Pca21-phase ZrO2 doped with 12.5% La and 6.25% Ti (cation-site basis) and containing 3.12% compensating O vacancies (O-site basis), unstressed, disorder represented by a single Zr26La4Ti2O62 quasirandom cell
functional: DFT-HSE06
remark: the polar phase is strongly distorted; linear only in small fields
average low-frequency dielectric constant at constant strain: 37.7
low-frequency dielectric constant along [100], the long axis, at constant strain: 25.0
static dielectric constant along b at fixed strain: 36.8
ε_33^S (static, polar axis c): 51.4

Ruddlesden-Popper Sr3Ti2O7 with 1 Sr replaced by Pb per 2 formula units, stress-free, space group P1, the ideal Ruddlesden-Popper cell's axes a ≤ b, single domain at 0 K and fixed strain
functional: DFT (LDA)
remark: the same calculation in r2SCAN+rVV10 missed its lab check; the cell is polar, so this may be a frozen ferroelectric's response
average static permittivity ⟨ε_s⟩: 104
ε_a(0): 158
static dielectric constant along b: 115
c-axis static dielectric constant: 40.1

Pca2₁ ZrO2 with 6.25% Sc on cation sites, compensated by vacancies on 1.56% of O sites, (001) film, +1% biaxial strain, one Zr30Sc2O63 SQS
functional: DFT-r2SCAN
remark: not checked against measurements
average low-frequency dielectric constant at constant strain: 26.8
clamped out-of-plane dielectric constant of the film (static): 28.9
direction-averaged optical permittivity: 4.97
low-frequency dielectric constant along [100], the long axis, at constant strain: 22.2
static dielectric constant along b at fixed strain: 29.1
ε_33^S (static, polar axis c): 28.9

monoclinic P21/c ZrO2 doped with 6.25% C on the cation sites, unstressed, disorder represented by a single Zr30C2O64 quasirandom cell
functional: DFT-HSE06
average low-frequency dielectric constant at constant strain: 18.2
smallest principal component of the clamped static dielectric tensor: 16.1
second-largest principal static permittivity at constant strain: 18.9
largest principal low-frequency dielectric constant, clamped (fixed strain): 19.6

polar orthorhombic (Pca21) ZrO2 with Y on 12.5% of the cation sites, Ge on 6.25% of the cation sites and compensating vacancies on 3.12% of the O sites, stress-free, one quasi-random Zr26Y4Ge2O62 cell
functional: DFT-PBEsol
average low-frequency dielectric constant at constant strain: 32.9
low-frequency dielectric constant along [100], the long axis, at constant strain: 22.8
static dielectric constant along b at fixed strain: 28.9
ε_33^S (static, polar axis c): 47.1

tetragonal (P42/nmc) ZrO2 with Ga on 12.5% of the cation sites and compensating vacancies on 3.12% of the O sites, clamped to the polar phase's (001) plane at -2% biaxial strain, in its own lowest orientation, one quasi-random Zr28Ga4O62 cell
functional: DFT-r2SCAN
remark: the same calculation in r2SCAN+rVV10 missed its lab check; the tetragonal cell is distorted, and is tetragonal only on average
average low-frequency dielectric constant at constant strain: 29.6
zero-frequency relative permittivity along the film normal at constant strain, with the tetrad axis parallel to the normal: 25.6
smallest principal component of the clamped static dielectric tensor: 25.6
second-largest principal static permittivity at constant strain: 29.7
largest principal low-frequency dielectric constant, clamped (fixed strain): 33.5

O-deficient, Gd-doped monoclinic ZrO2 (P21/c), 12.5% of cation sites holding Gd and 3.12% of O sites empty for charge neutrality, unstressed, disorder represented by a single Zr28Gd4O62 quasirandom cell
functional: DFT-PBEsol
average low-frequency dielectric constant at constant strain: 20.5
smallest principal component of the clamped static dielectric tensor: 17.6
second-largest principal static permittivity at constant strain: 21.0
largest principal low-frequency dielectric constant, clamped (fixed strain): 22.9

monoclinic P21/c HfO2 co-doped with Al (6.25%) and P (6.25%) on the cation sublattice, unstressed, disorder represented by a single Hf28Al2P2O64 quasirandom cell
functional: DFT-HSE06
average low-frequency dielectric constant at constant strain: 16.6
smallest principal component of the clamped static dielectric tensor: 14.3
second-largest principal static permittivity at constant strain: 16.4
largest principal low-frequency dielectric constant, clamped (fixed strain): 19.2

P42/nmc tetragonal ZrO2 containing 12.5% yttrium and 12.5% tantalum on the metal sites, unstressed, disorder represented by a single Zr24Y4Ta4O64 quasirandom cell
functional: r2SCAN+rVV10
remark: this method missed its lab check
average low-frequency dielectric constant at constant strain: 35.6
smallest principal component of the clamped static dielectric tensor: 23.5
second-largest principal static permittivity at constant strain: 41.3
largest principal low-frequency dielectric constant, clamped (fixed strain): 42.1

O-deficient, Mn-doped monoclinic Hf0.5Zr0.5O2 (P21/c), 6.25% of cation sites holding Mn and 3.12% of O sites empty for charge neutrality, unstressed, disorder represented by a single Hf15Zr15Mn2O62 quasirandom cell
functional: DFT-HSE06
average low-frequency dielectric constant at constant strain: 17.7
smallest principal component of the clamped static dielectric tensor: 15.4
second-largest principal static permittivity at constant strain: 18.5
largest principal low-frequency dielectric constant, clamped (fixed strain): 19.4

Ruddlesden-Popper Ca2HfO4, (001) film at 0% biaxial strain, space group Pbca, the ideal Ruddlesden-Popper cell's axes a ≤ b, single domain at 0 K and fixed strain
functional: r2SCAN+rVV10 with PBEsol's Born charges and ε∞
remark: not checked against measurements
average static permittivity ⟨ε_s⟩: 17.7
out-of-plane static dielectric constant: 13.5
ε_a(0): 19.8
static dielectric constant along b: 19.8
c-axis static dielectric constant: 13.5

monoclinic P21/c ZrO2 doped with 6.25% Si on the cation sites, epitaxially strained to the (001) plane of the polar phase at +2% biaxial strain, in its own lowest-energy orientation, single Zr30Si2O64 SQS
functional: r2SCAN+rVV10
remark: not checked against measurements
average low-frequency dielectric constant at constant strain: 19.1
strain-clamped static permittivity along the film normal, with both the long axis and the twofold axis in the plane of the film: 21.1
direction-averaged optical permittivity: 4.76
smallest principal component of the clamped static dielectric tensor: 16.3
second-largest principal static permittivity at constant strain: 19.6
largest principal low-frequency dielectric constant, clamped (fixed strain): 21.3

tetragonal P42/nmc HfO2 with Ti substituting 18.8% of the cations, unstressed, disorder represented by a single Hf26Ti6O64 quasirandom cell
functional: r2SCAN+rVV10
remark: this method missed its lab check; the tetragonal cell is distorted, and is tetragonal only on average; the cell is held, and may deform if free
average low-frequency dielectric constant at constant strain: 45.4
smallest principal component of the clamped static dielectric tensor: 18.9
second-largest principal static permittivity at constant strain: 36.3
largest principal low-frequency dielectric constant, clamped (fixed strain): 80.9

Pca2₁ ZrO2 with 6.25% Nd on cation sites, compensated by vacancies on 1.56% of O sites, (111) film, 0% biaxial strain, one Zr30Nd2O63 SQS
functional: DFT-r2SCAN
remark: not checked against measurements
average low-frequency dielectric constant at constant strain: 26.8
clamped out-of-plane dielectric constant of the film (static): 26.7
direction-averaged optical permittivity: 4.98
low-frequency dielectric constant along [100], the long axis, at constant strain: 22.3
static dielectric constant along b at fixed strain: 28.3
ε_33^S (static, polar axis c): 29.7

charge-compensated Gd-doped tetragonal ZrO2 (P42/nmc) with Gd on 6.25% of cation sites and vacancies on 1.56% of O sites, epitaxially strained to the (111) plane of the polar phase at -3% biaxial strain, in its own lowest-energy orientation, single Zr30Gd2O63 SQS
functional: DFT-r2SCAN
remark: the same calculation in r2SCAN+rVV10 missed its lab check; the tetragonal cell is distorted, and is tetragonal only on average
average low-frequency dielectric constant at constant strain: 24.5
out-of-plane static permittivity at fixed strain, fourfold axis about 55° from the film normal: 21.4
smallest principal component of the clamped static dielectric tensor: 17.6
second-largest principal static permittivity at constant strain: 23.4
largest principal low-frequency dielectric constant, clamped (fixed strain): 32.5

Pca2₁ ZrO2 with 3.12% Ca on cation sites, compensated by vacancies on 1.56% of O sites, (001) film, -2% biaxial strain, one Zr31CaO63 SQS
functional: r2SCAN+rVV10
remark: not checked against measurements
average low-frequency dielectric constant at constant strain: 23.6
clamped out-of-plane dielectric constant of the film (static): 27.1
direction-averaged optical permittivity: 4.99
low-frequency dielectric constant along [100], the long axis, at constant strain: 20.0
static dielectric constant along b at fixed strain: 23.7
ε_33^S (static, polar axis c): 27.1